{"compound": "an O vacancy near the interface of SiO2 on 4H-SiC(11-20)", "system": "2.0 Å into the amorphous SiO2 from interface 1, at a site bonded to 2 Si", "method": "HSE06 hybrid DFT", "remark": "one site in one model; this method missed its lab check", "isotropic 29Si hyperfine splitting constant of the atom bearing the most spin density, in the +1 charge state [MHz]": -103.8}
{"compound": "unsaturated bond on a Si atom bonded to three O atoms, close to the interface of SiO2 on Si(001)", "system": "d_int = 3.1 Å (in a-SiO2, from interface #1)", "method": "HSE06 hybrid DFT", "remark": "one site in one model; this method missed its lab check", "isotropic 29Si hyperfine splitting constant of the atom bearing the most spin density, in the 0 charge state [MHz]": -1276.7}